Computed values

Q: What does DFT-r2SCAN give for a neutral yttrium vacancy defect (Vac_Y) (20-fold site) in YCuAl2 (C2/m, no. 12) (36-atom simulation cell)?
A: The mean outward NN displacement Δr around the defect is -0.041 angstrom and the maximum displacement of a host atom from its unrelaxed position is 0.199 angstrom.